B4 Mn1 Re1 (P-6m2) by r²SCAN -> energy of formation -0.34 eV per atom
WMo6Re2C9 (P-62m) by r²SCAN -> volume 10.2 Å³ per atom